CsHf11Bi3 (P-3m1)
functional: r²SCAN+rVV10
mean surface energy of the equilibrium shape: 0.39 J/m²
share of the equilibrium shape on its main form of face: 83 %
flatness of the equilibrium shape: 8.46
elongation of the equilibrium shape: 1
sphericity of the equilibrium shape: 0.48

BeZnSi2As4(100) surface (I-4)
functional: the study of adsorption in HSE06+D4 (starting from r²SCAN's structures)
adsorption energy of CO by HSE06+D4: -0.82 eV

LuZr2NiPt2Sn2Bi(110) surface (C2221), spin-paired calculation
functional: r2SCAN
surface energy: 1.64 J/m²

CaMgSn2N4 (R-3m)
functional: HSE06
calculated band gap: 2.95 eV